First-principles data

Within linear response in LDA, Ga1 N3 Ni12 Zn3 (R-3m, no. 166) is found to have a largest Stoner factor of 0.71.